Relaxed structures from a DFT study of an O vacancy near the interface of SiO2 on the polar faces of Al0.25Ga0.75N

They can include metastable forms and reference structures, such as a clean host or a free molecule. Learned potentials proposed many of the starting structures, and made any amorphous part.

A periodic cell (Al40Ga118H12N150O145Si66, charge -2), relaxed in HSE06:
531
Lattice="11.0371 11.4701 0 -11.9201 11.4701 0 0.8757 -0.6175 24.9292" pbc="T T T"
N 2.293 8.841 0.445
N 1.851 20.307 0.443
N -2.991 7.183 0.488
N -3.434 18.651 0.497
N -6.865 11.059 0.59
N 4.609 11.06 0.593
N -2.085 4.159 0.677
N 3.287 5.716 0.715
N 0.153 6.447 0.697
N -6.062 7.929 0.685
N 5.415 7.93 0.689
N -2.531 15.628 0.683
N -5.69 16.362 0.745
N 5.792 16.363 0.742
N 2.845 17.184 0.716
N -0.291 17.914 0.703
N 1.026 3.393 0.846
N -0.733 9.563 0.837
N -3.708 10.319 0.841
N 7.77 10.318 0.842
N 0.581 14.862 0.849
N -1.174 21.032 0.839
N -1.117 1.137 0.928
N -10.051 11.879 0.867
N 1.421 11.882 0.873
N -1.562 12.607 0.929
N -4.711 13.374 0.869
N 6.771 13.373 0.867
N -7.799 14.165 0.956
N 3.681 14.167 0.963
Ga -3.457 5.41 1.249
Ga -1.192 7.713 1.233
Ga -7.393 9.295 1.216
Ga 4.083 9.296 1.223
Ga -1.636 19.181 1.235
Ga -0.333 4.7 1.334
Ga 1.912 7.033 1.265
Ga -4.268 8.511 1.307
Ga 7.207 8.51 1.313
Al -10.436 10.061 1.28
Al 1.04 10.063 1.284
Ga -8.186 12.317 1.314
Ga 3.287 12.318 1.317
Ga -0.778 16.166 1.338
Ga -3.903 16.877 1.256
Ga 1.47 18.499 1.264
Ga 2.777 3.976 1.428
Al 5.009 6.172 1.379
Al -2.003 10.854 1.43
Al 9.475 10.855 1.426
Ga -5.138 11.554 1.353
Ga 6.338 11.555 1.352
Ga -2.924 13.864 1.406
Ga 8.557 13.866 1.402
Ga 2.332 15.443 1.429
Al 4.569 17.641 1.374
Al 0.582 1.655 1.456
Al 0.136 13.125 1.462
Ga -6.024 14.641 1.505
Ga 5.457 14.641 1.502
N -3.46 5.45 3.229
N 1.959 7.013 3.24
N -1.219 7.719 3.2
N -4.336 8.484 3.246
N -7.387 9.226 3.211
N 4.091 9.226 3.211
N 1.087 9.981 3.19
N -3.904 16.92 3.236
N 1.516 18.482 3.245
N -1.662 19.19 3.207
N 0.646 21.452 3.193
N 0.613 1.648 3.315
N -0.324 4.693 3.272
N 4.991 6.218 3.274
N 7.142 8.483 3.252
N -2.052 10.795 3.296
N 9.428 10.796 3.295
N -5.164 11.561 3.294
N 6.314 11.56 3.294
N -8.208 12.327 3.282
N 3.267 12.324 3.28
N 0.168 13.116 3.317
N -2.966 13.879 3.34
N 8.515 13.879 3.338
N -0.769 16.161 3.277
N 4.549 17.687 3.268
N 2.794 4.002 3.356
N -6.028 14.68 3.411
N 5.451 14.677 3.407
N 2.349 15.469 3.356
Ga 1.016 3.444 3.941
Ga -2.101 4.214 3.918
Al 3.245 5.755 3.911
Ga 0.153 6.485 3.871
Ga -2.98 7.222 3.885
Al -6.07 7.986 3.859
Al 5.403 7.988 3.868
Al 2.366 8.759 3.879
Ga -0.712 9.501 3.857
Ga -3.836 10.275 3.907
Ga 7.64 10.275 3.906
Ga -6.92 11.021 3.913
Ga 4.553 11.019 3.919
Ga -9.985 11.8 3.87
Ga 1.49 11.794 3.877
Ga -1.615 12.595 3.919
Ga 9.865 12.597 3.913
Ga -7.814 14.131 3.948
Ga 3.663 14.123 3.945
Ga 0.571 14.907 3.945
Ga -2.547 15.68 3.923
Al -5.618 16.448 3.927
Al 5.863 16.445 3.917
Al 2.806 17.218 3.905
Ga -0.293 17.949 3.87
Ga -3.426 18.69 3.891
Al 1.928 20.227 3.874
Ga -1.157 20.972 3.85
Ga -4.727 13.346 3.967
Ga 6.751 13.345 3.962
N 3.213 5.761 5.806
N 0.173 6.453 5.829
N -2.98 7.243 5.825
N -6.086 8.022 5.762
N 5.391 8.024 5.77
N 2.384 8.737 5.787
N -0.728 9.509 5.789
N -10.002 11.812 5.811
N 1.471 11.804 5.808
N -1.63 12.587 5.84
N 9.854 12.587 5.84
N -5.616 16.444 5.818
N 5.862 16.44 5.805
N 2.773 17.224 5.801
N -0.275 17.92 5.836
N -3.422 18.711 5.835
N 1.942 20.206 5.794
N -1.17 20.983 5.792
N 0.979 3.451 5.865
N -2.054 4.218 5.855
N -3.885 10.309 5.851
N 7.599 10.308 5.851
N -6.904 11.008 5.872
N 4.574 11.005 5.87
N -4.752 13.312 5.894
N 6.729 13.311 5.888
N -7.825 14.124 5.882
N 3.65 14.115 5.874
N 0.533 14.917 5.867
N -2.502 15.686 5.861
Ga 0.59 1.632 6.447
Al -0.313 4.707 6.447
Al 1.911 6.995 6.432
Ga -1.196 7.739 6.447
Al -7.354 9.251 6.435
Ga -2.071 10.782 6.428
Ga 9.402 10.787 6.423
Ga 8.517 13.873 6.445
Al -0.762 16.162 6.449
Al 1.468 18.447 6.41
Ga -1.643 19.208 6.437
Ga 0.592 21.498 6.43
Ga 2.764 3.97 6.46
Ga -3.421 5.463 6.507
Ga 4.986 6.249 6.512
Ga -4.323 8.506 6.482
Ga 7.149 8.506 6.487
Al 4.109 9.249 6.456
Ga 1.034 10.019 6.464
Al -5.175 11.561 6.475
Al 6.298 11.557 6.469
Ga -8.239 12.317 6.468
Ga 3.226 12.305 6.481
Ga 0.148 13.086 6.46
Ga -2.96 13.868 6.455
Ga -6.041 14.658 6.497
Ga 5.43 14.654 6.487
Ga 2.321 15.424 6.451
Ga -3.861 16.929 6.523
Ga 4.552 17.714 6.498
N -0.317 4.671 8.322
N 1.91 6.973 8.318
N -7.325 9.225 8.342
N 4.15 9.225 8.348
N -2.086 10.776 8.338
N 9.403 10.777 8.35
N -0.771 16.138 8.326
N 1.469 18.427 8.307
N 0.617 1.587 8.381
N 2.796 3.927 8.39
N -3.474 5.432 8.446
N -1.235 7.744 8.367
N -4.373 8.477 8.433
N 7.115 8.477 8.439
N 1.026 10.073 8.395
N -5.195 11.589 8.363
N 6.298 11.58 8.351
N 3.194 12.346 8.419
N -8.275 12.358 8.422
N 0.165 13.052 8.381
N -2.975 13.862 8.365
N 8.511 13.86 8.356
N -6.075 14.695 8.448
N 5.397 14.691 8.432
N 2.352 15.386 8.379
N -1.674 19.232 8.373
N 0.593 21.556 8.392
N 5.034 6.24 8.495
N -3.906 16.904 8.472
N 4.597 17.709 8.484
Ga 0.11 6.478 8.94
Ga 9.837 12.578 8.947
Al 3.648 14.132 8.944
Al -7.822 14.156 8.943
Ga -0.349 17.931 8.915
Ga 1.921 20.224 8.888
Ga 1.012 3.404 9.014
Ga -2.084 4.172 9.006
Ga 2.346 8.783 9.027
Ga -3.85 10.283 8.977
Ga 7.621 10.283 8.982
Ga -6.938 11.03 9.003
Ga 4.536 11.026 9
Al -10.006 11.844 8.978
Ga -1.646 12.565 8.956
Ga -4.725 13.379 9.045
Ga 6.743 13.374 9.014
Ga 0.567 14.854 9.015
Ga -2.528 15.62 9.044
Ga 2.816 17.146 9.028
Ga -1.199 21.002 9.013
Ga 3.237 5.709 9.057
Ga -2.988 7.231 9.086
Al -6.075 8.001 9.14
Al 5.395 8.01 9.147
Ga -0.749 9.527 9.072
Al 1.448 11.809 9.057
Al -5.627 16.422 9.146
Al 5.858 16.411 9.138
Ga -3.436 18.704 9.093
N -1.662 12.584 10.849
N 9.837 12.592 10.847
N -7.848 14.172 10.788
N 3.637 14.174 10.786
N -0.31 17.978 10.828
N 1.879 20.169 10.831
N 0.976 3.313 10.947
N -2.063 4.107 10.913
N 0.144 6.486 10.854
N 2.413 8.662 10.909
N -3.888 10.305 10.879
N 7.662 10.296 10.891
N -9.995 11.848 10.922
N 1.46 11.926 10.916
N 0.526 14.834 10.943
N 3.173 5.702 11.044
N -3.021 7.202 11.013
N -0.873 9.512 10.955
N -7.004 11.004 10.989
N 4.52 11.023 10.963
N -4.675 13.382 10.997
N 6.807 13.379 10.951
N -2.506 15.558 10.967
N 2.741 17.197 11.008
N -3.393 18.7 11.029
N -1.167 21.047 10.996
N -6.169 8.068 11.117
N 5.385 8.06 11.103
N -5.625 16.396 11.102
N 5.849 16.386 11.094
Al 1.86 6.994 11.233
Al 1.409 18.423 11.16
Ga 3.223 12.389 11.314
Ga -8.196 12.427 11.364
Ga 0.636 21.511 11.374
Al 0.519 1.564 11.506
Ga -0.295 4.691 11.493
Ga -2.117 10.81 11.479
Ga 9.386 10.845 11.505
Ga -5.188 11.583 11.51
Ga 6.3 11.588 11.508
Al 0.093 13.039 11.484
Al 8.561 13.845 11.53
Ga -0.735 16.165 11.511
Ga -4.285 8.542 11.643
Ga 5.363 14.534 11.591
Ga -6.111 14.553 11.605
Ga 2.29 15.338 11.636
Ga 2.723 3.884 11.658
Ga -3.34 5.398 11.673
Ga -1.211 7.761 11.683
Ga 7.211 8.539 11.664
Al -7.559 9.306 11.677
Al 3.965 9.31 11.677
Al -2.891 13.805 11.652
Ga -3.782 16.874 11.67
Ga -1.613 19.211 11.703
Ga 4.952 6.238 11.79
Ga 4.518 17.681 11.785
Ga 0.885 10.017 12.26
O 0.271 1.009 13.136
O -0.277 12.748 13.147
O -6.748 13.566 13.097
O 4.782 13.565 13.086
H 2.759 3.671 13.174
O -0.087 5.069 13.248
H -1.078 7.725 13.209
O -8.623 9.54 13.163
O 8.885 13.623 13.221
H 2.34 15.267 13.165
O -0.55 16.742 13.224
H -1.372 19.382 13.211
O 3.396 9.573 13.312
O -5.084 11.347 13.279
O 6.504 11.352 13.268
O -2.778 5.221 13.39
O -3.92 8.933 13.4
O 7.608 8.918 13.424
O -3.233 16.749 13.394
O 5.003 6.126 13.626
O 9.138 11.062 13.613
O -2.463 11.156 13.59
O 4.532 17.583 13.621
Si -1.786 12.785 13.745
Si 9.89 12.577 13.902
Si -3.975 10.428 13.975
Si 7.57 10.417 13.986
Si -1.379 5.196 14.182
Si -1.832 16.808 14.181
Si 4.857 13.725 14.686
Si -6.629 13.766 14.699
Si -8.397 9.251 14.77
Si 3.303 9.173 14.868
O 6.026 14.851 14.937
O -5.516 14.963 14.88
Si 4.221 6.277 15.024
O 3.28 7.575 14.987
Si 3.784 17.789 15.029
O 2.948 19.167 14.961
O -7.106 10.146 15.056
O -1.271 3.972 15.243
O 3.127 5.088 15.203
O -1.334 6.501 15.182
O 3.375 14.144 15.204
O -1.682 15.578 15.209
O -1.852 18.116 15.174
O -1.464 13.049 15.337
O -8.126 14.057 15.253
O 2.637 16.652 15.255
O -0.821 1.433 15.452
O 4.674 9.757 15.453
O -4.485 10.462 15.525
O 7.167 10.572 15.548
O 5.209 12.396 15.526
O -6.122 12.532 15.601
O 0.767 14.658 15.64
O 1.218 3.166 15.691
Si 2.753 3.664 15.847
O -9.641 9.551 15.79
O 2.044 9.6 15.844
Si 2.301 15.171 15.82
Si -5.998 10.955 15.891
Si -0.82 14.433 15.921
Si -0.353 2.909 15.999
O -3.616 5.509 16.014
Si 5.627 10.915 15.995
O -4.107 17.054 15.992
Si -4.724 15.537 16.167
Si 6.791 15.468 16.212
Si -2.432 6.627 16.335
Si -2.941 18.17 16.348
O -6.269 6.429 16.354
O 5.18 6.415 16.369
O -2.734 8.228 16.561
O 8.634 8.28 16.639
O -0.459 9.659 16.668
O -3.671 14.464 16.747
O -1.03 21.18 16.746
O 7.809 14.388 16.855
Si 1.09 9.422 17.143
Si 0.525 20.888 17.161
O 5.637 15.65 17.34
O -5.848 15.657 17.333
O 3.001 3.801 17.42
Si -1.904 9.376 17.367
O -6.399 10.616 17.412
O 2.552 15.243 17.401
Si 9.454 9.414 17.47
O -1.188 14.5 17.515
O -0.735 3 17.585
O 5.42 10.785 17.574
O -2.806 10.703 17.662
Si 5.267 17.17 17.736
Si 5.694 5.702 17.75
O -1.893 6.173 17.795
O 8.558 10.723 17.844
O -2.362 17.67 17.778
O 1.173 7.972 17.934
O 0.636 19.438 17.934
Si -2.72 14.414 18.065
Si -2.26 2.927 18.161
O -9.98 10.555 18.213
O 1.522 10.569 18.236
O -4.455 6.249 18.57
O 7.015 6.247 18.579
Si 2.741 16.091 18.737
O 4.014 17.1 18.743
Si 3.189 4.624 18.77
O 4.464 5.627 18.782
O -1.497 8.911 18.872
O -2.9 13.04 18.873
O 1.454 17.046 18.943
O -2.012 20.37 18.944
O 1.907 5.578 19.008
Si -2.931 5.763 18.968
Si -6.422 11.037 18.962
Si -3.344 11.503 18.987
O 8.64 13.056 19.032
Si -3.379 17.227 18.959
O -2.738 4.156 19.121
Si 5.135 11.126 19.105
O -3.185 15.616 19.069
Si 8.126 11.545 19.201
O -7.342 12.365 19.159
O 4.141 12.408 19.198
Si 1.477 7.11 19.292
O -4.91 11.45 19.276
Si 0.997 18.557 19.27
O 6.585 11.581 19.619
Si -10.147 11.11 19.735
O 3.452 3.442 19.828
O -6.916 9.731 19.817
Si 1.333 11.123 19.75
O 2.994 14.939 19.829
O 2.162 1.195 19.928
O 4.576 9.778 19.851
O 2.711 7.859 20.02
O 1.718 12.679 19.956
O 2.228 19.318 19.988
Si -8.277 13.335 20.081
Si 3.189 13.366 20.108
Si -1.417 9.843 20.199
O 11.3 10.848 20.196
O -0.187 10.873 20.198
O -2.465 6.497 20.323
O 0.205 6.923 20.311
Si 10.07 9.82 20.272
O -2.709 10.786 20.295
O -2.908 17.938 20.328
O -0.249 18.326 20.307
O 8.804 10.781 20.46
Si -8.129 9.122 20.711
Si 3.365 9.151 20.736
O -9.221 10.307 20.783
O 2.249 10.314 20.806
Si -1.193 7.143 21.086
Si -1.633 18.569 21.098
O -1.335 8.732 21.35
O -1.713 20.158 21.392
O -7.569 13.373 21.526
O 3.896 13.409 21.556
O -6.13 11.221 22.112
O 5.305 11.226 22.141
O -7.817 8.659 22.244
O 3.677 8.688 22.271
O -1.322 6.485 22.6
Si -6.671 12.633 22.615
Si 4.791 12.652 22.636
O -1.771 17.918 22.612
O 5.36 4.201 23.226
O 1.582 7.317 23.238
O -5.321 8.636 23.168
O 6.175 8.636 23.169
O 4.922 15.676 23.227
O 1.134 18.777 23.242
O 0.01 4.278 23.286
O 2.764 4.713 23.338
O -0.428 15.731 23.294
O 2.322 16.18 23.34
O -1.271 1.926 23.374
O -2.693 4.109 23.375
O -4.062 6.264 23.395
O -5.482 13.415 23.392
O -1.724 13.39 23.381
O 5.997 13.419 23.402
O -3.139 15.572 23.381
O -4.504 17.732 23.403
O 1.547 0.871 23.505
O 4.693 6.613 23.543
Ga -5.458 10.37 23.54
Ga 6.008 10.368 23.548
O 1.098 12.349 23.509
O 4.248 18.083 23.544
Si 2.269 19.849 23.547
O -2.741 8.338 23.555
O 8.753 8.333 23.555
Si 2.711 8.393 23.557
O -1.145 10.354 23.64
O 10.326 10.36 23.639
O -3.718 10.909 23.577
O 7.75 10.905 23.582
Ga 1.199 5.579 23.676
Si -2.506 6.757 23.678
O -9.461 9.863 23.664
O 2.009 9.872 23.672
O -7.794 12.126 23.747
Ga -4.899 15.194 23.731
Ga 6.583 15.197 23.73
Ga 0.755 17.038 23.681
Si -2.949 18.221 23.687
Si -1.266 3.469 23.793
Si 4.212 5.082 23.845
Si -5.317 7.234 23.841
Si 6.162 7.235 23.845
O 3.668 12.155 23.77
Si -1.713 14.932 23.798
Si 3.77 16.551 23.847
Ga -0.2 0.6 23.881
Ga -0.646 12.067 23.883
Si -2.617 9.858 24.006
Si 8.856 9.857 24.006
Si -9.204 11.411 24.04
Si 2.266 11.421 24.049
H 0.09 9.045 24.748
H -0.351 20.51 24.749
H 1.932 2.756 24.752
H -3.877 12.728 24.775
H 7.603 12.726 24.774
H 1.484 14.223 24.755
H -6.826 13.587 24.875
H 4.651 13.59 24.882
